When C$_{\mathrm{i}}$ migration in disilicon dinitride oxide (Si$_2$N$_2$O) in Cmc2$_1$, No. 36 (path: the lowest for long-range travel along one line, charge -2) is calculated with HSE06 (remark: a rival form or path lies close; not checked against measurements), the activation volume for migration (positive when the barrier increases with pressure) is -3.4 Å^3, the rate of change of the diffusion barrier with equibiaxial tensile strain in the (001) plane is 117 meV/% and the dE_m/dε (uniaxial stress ∥ [100], tensile ε > 0) is 45 meV/%.
When N migration by the vacancy mechanism in C in Fd-3m (path: the lowest for long-range travel, on C's site, paired with a vacancy of C, charge -1) is calculated with r2SCAN (remark: a change of spin could lower the barrier; a rival form or path lies close; this method missed its lab check), the activation volume for migration (positive when the barrier increases with pressure) is 0.5 Å^3, the rate of change of the diffusion barrier with equibiaxial tensile strain in the (001) plane, lowest value over orientations is -193 meV/%, the rate of change of the diffusion barrier with equibiaxial tensile strain in the (001) plane, highest value over orientations is 60 meV/%, the minimum strain derivative of the migration barrier over orientations, uniaxial stress along [110] (tensile strain positive) is -349 meV/% and the upper limit over orientations of the slope of hopping barrier versus tensile strain, uniaxial loading along [110] is 158 meV/%.
We ran PBEsol on Pt$_{\mathrm{i}}$ migration in wurtzite beryllium oxide in P6$_3$mc, No. 186 (path: the lowest for long-range travel within one plane, charge 0) (remark: a rival form or path lies close; not checked against measurements) and found that its activation volume for migration (positive when the barrier increases with pressure) is -0.5 Å^3, its rate of change of the diffusion barrier with equibiaxial tensile strain in the (001) plane is 76 meV/%, its minimum strain derivative of the migration barrier over orientations, uniaxial stress along [100] (tensile strain positive) is 10 meV/% and its upper limit over orientations of the slope of hopping barrier versus tensile strain, uniaxial loading along [100] is 46 meV/%.
When Sb$_{\mathrm{i}}$ migration in boron nitride (BN) in F$\bar{4}$3m, No. 216 (path: the lowest for long-range travel, charge +3) is calculated with r2SCAN (remark: depends on the cell's size; a rival form or path lies close; not checked against measurements), the activation volume for migration (positive when the barrier increases with pressure) is 6.5 Å^3, the rate of change of the diffusion barrier with equibiaxial tensile strain in the (001) plane, lowest value over orientations is -619 meV/%, the rate of change of the diffusion barrier with equibiaxial tensile strain in the (001) plane, highest value over orientations is 145 meV/%, the minimum strain derivative of the migration barrier over orientations, uniaxial stress along [110] (tensile strain positive) is -439 meV/% and the upper limit over orientations of the slope of hopping barrier versus tensile strain, uniaxial loading along [110] is 85 meV/%.
When the Se–vacancy pair moving on the As sublattice in CuAu-type In$_{0.5}$Ga$_{0.5}$As (an ordered alloy, path: the lowest for long-range travel within one plane, charge +2) is calculated with PBEsol (remark: the pair may not be bound; a rival form or path lies close; not checked against measurements), the activation volume for migration (positive when the barrier increases with pressure) is 7.9 Å^3, the rate of change of the diffusion barrier with equibiaxial tensile strain in the (001) plane is -125 meV/%, the lowest slope of migration energy versus tensile strain among orientations, uniaxial stress along [100] (tetragonal axes) is -86 meV/% and the highest slope of migration energy versus tensile strain among orientations, uniaxial stress along [100] (tetragonal axes) is -28 meV/%.
We ran r2SCAN on Ni migration by the interstitial mechanism in α-quartz GeO2 in P3121 (path: the lowest for long-range travel along one line, charge +2) (remark: a rival form or path lies close; not checked against measurements) and found that its activation volume for migration (positive when the barrier increases with pressure) is 0.8 Å^3.
We ran HSE06 on Zr migration by the vacancy mechanism in zinc-blende InP in F-43m (path: the lowest for long-range travel, on In's site, paired with a vacancy of In, charge -2) (remark: the same calculation in r2SCAN missed its lab check) and found that its activation volume for migration (positive when the barrier increases with pressure) is 0.3 Å^3, its rate of change of the diffusion barrier with equibiaxial tensile strain in the (001) plane, lowest value over orientations is -56 meV/%, its rate of change of the diffusion barrier with equibiaxial tensile strain in the (001) plane, highest value over orientations is 73 meV/%, its minimum strain derivative of the migration barrier over orientations, uniaxial stress along [110] (tensile strain positive) is -34 meV/% and its upper limit over orientations of the slope of hopping barrier versus tensile strain, uniaxial loading along [110] is 58 meV/%.
We ran r2SCAN on Sb migration by the interstitial mechanism in zinc-blende GaP in F-43m (path: the lowest for long-range travel, charge -1) (remark: a rival form or path lies close; not checked against measurements) and found that its activation volume for migration (positive when the barrier increases with pressure) is -2.5 Å^3, its rate of change of the diffusion barrier with equibiaxial tensile strain in the (001) plane, lowest value over orientations is -44 meV/%, its rate of change of the diffusion barrier with equibiaxial tensile strain in the (001) plane, highest value over orientations is 134 meV/%, its minimum strain derivative of the migration barrier over orientations, uniaxial stress along [110] (tensile strain positive) is -21 meV/% and its upper limit over orientations of the slope of hopping barrier versus tensile strain, uniaxial loading along [110] is 146 meV/%.
We ran r2SCAN on the Be–vacancy pair moving on the Mg sublattice in B1 magnesium oxide (path: the lowest for long-range travel, charge -2) (remark: a rival form or path lies close; not checked against measurements) and found that its activation volume for migration (positive when the barrier increases with pressure) is 4.4 Å^3, its rate of change of the diffusion barrier with equibiaxial tensile strain in the (001) plane, lowest value over orientations is -101 meV/%, its rate of change of the diffusion barrier with equibiaxial tensile strain in the (001) plane, highest value over orientations is -38 meV/%, its minimum strain derivative of the migration barrier over orientations, uniaxial stress along [110] (tensile strain positive) is -142 meV/% and its upper limit over orientations of the slope of hopping barrier versus tensile strain, uniaxial loading along [110] is 46 meV/%.
We ran HSE06 on Cr migration by the interstitial mechanism in bixbyite In2O3 in Ia-3 (path: the lowest for long-range travel, charge +3) (remark: depends on the cell's size; a rival form or path lies close; not checked against measurements) and found that its activation volume for migration (positive when the barrier increases with pressure) is 5.5 Å^3.
We ran PBEsol on Re migration by the vacancy mechanism in Au in Fm-3m (path: the lowest for long-range travel, on Au's site, paired with a vacancy of Au) (remark: this method missed its lab check) and found that its activation volume for migration (positive when the barrier increases with pressure) is 4.5 Å^3, its rate of change of the diffusion barrier with equibiaxial tensile strain in the (111) plane, lowest value over orientations is -48 meV/%, its rate of change of the diffusion barrier with equibiaxial tensile strain in the (111) plane, highest value over orientations is -14 meV/%, its minimum strain derivative of the migration barrier over orientations, uniaxial stress along [100] (tensile strain positive) is -76 meV/% and its upper limit over orientations of the slope of hopping barrier versus tensile strain, uniaxial loading along [100] is 32 meV/%.
We ran HSE06 on the N–vacancy pair moving on the O sublattice in zircon-type hafnium silicate (path: the lowest for long-range travel along one line, charge -1) (remark: a rival form or path lies close; not checked against measurements) and found that its activation volume for migration (positive when the barrier increases with pressure) is 4.9 Å^3, its rate of change of the diffusion barrier with equibiaxial tensile strain in the (001) plane is -92 meV/%, its minimum strain derivative of the migration barrier over orientations, uniaxial stress along [100] (tensile strain positive) is -59 meV/% and its upper limit over orientations of the slope of hopping barrier versus tensile strain, uniaxial loading along [100] is -28 meV/%.
When the Ni–vacancy pair moving on the Pt sublattice in face-centered cubic platinum (path: the lowest for long-range travel) is calculated with RPBE (remark: a rival form or path lies close; the same calculation in PBEsol missed its lab check), the activation volume for migration (positive when the barrier increases with pressure) is 2.2 Å^3, the rate of change of the diffusion barrier with equibiaxial tensile strain in the (111) plane, lowest value over orientations is -48 meV/%, the rate of change of the diffusion barrier with equibiaxial tensile strain in the (111) plane, highest value over orientations is -15 meV/%, the minimum strain derivative of the migration barrier over orientations, uniaxial stress along [100] (tensile strain positive) is -67 meV/% and the upper limit over orientations of the slope of hopping barrier versus tensile strain, uniaxial loading along [100] is 25 meV/%.